We ran RPBE//r2SCAN+rVV10 on the reaction O-Sn(iPr)(NMe2)2* + H2O → O-Sn(iPr)(NMe2)(OH)* + HNMe2 (co-reactant's ligand exchange; following O-H* + Sn(iPr)(NMe2)3 → O-Sn(iPr)(NMe2)2* + HNMe2; the grafted Sn is bonded to one O of the surface) on α-cristobalite SiO₂(101) slab with 4.9 single Si–OH groups per square nanometer of surface (simulation box cross-sectional area: 1.63 nm2) (remark: not checked against measurements) and found that its initial-state adsorption energy ΔE_ads (negative if energetically favourable) is -0.33 eV, its reaction energy from separated reactants to separated products is -0.59 eV, its overall reaction energy at the most favourable site found (isolated reactants → isolated products) is -0.79 eV, its reaction energy from isolated reactants to adsorbed products (before desorption) is -0.34 eV and its energy cost of releasing the product molecule from the surface into the gas phase is -0.25 eV.